Relaxed structures from a DFT study of the gas-phase protolysis Ir(cod)Cp + HCOOH → Ir(HCOO)(cod) + CpH; cod: 1,5-cyclooctadiene

They can include metastable forms and fragments. Learned potentials proposed many of the starting structures.

The reactants' complex (14 C, 19 H, 1 Ir and 2 O atoms, singlet), relaxed in ωB97X-D3(BJ):
36
pbc="F F F"
Ir 0.269 -0.477 0.621
C -1.099 1.082 0.245
H -0.964 1.904 0.958
C -1.792 -0.085 0.72
H -2.123 -0.06 1.765
C -2.666 -0.935 -0.203
H -3.075 -0.305 -1.009
H -3.538 -1.306 0.356
C -1.871 -2.115 -0.778
H -2.263 -2.428 -1.764
H -1.982 -2.984 -0.11
C -0.386 -1.801 -0.863
H 0.246 -2.697 -0.905
C 0.155 -0.622 -1.488
H 1.144 -0.743 -1.946
C -0.736 0.418 -2.175
H -1.609 -0.087 -2.62
H -0.184 0.858 -3.02
C -1.176 1.53 -1.207
H -2.197 1.884 -1.441
H -0.522 2.406 -1.325
C 0.963 -1.646 2.394
H 0.428 -2.5 2.804
C 1.978 -1.681 1.382
H 2.35 -2.574 0.88
C 2.482 -0.349 1.194
H 3.281 -0.061 0.512
C 1.747 0.52 2.043
H 1.86 1.602 2.106
C 0.791 -0.273 2.765
H 0.091 0.106 3.509
O 1.681 3.438 0.371
C 2.211 3.081 -0.65
H 2.86 3.734 -1.269
O 2.117 1.872 -1.201
H 1.531 1.294 -0.65
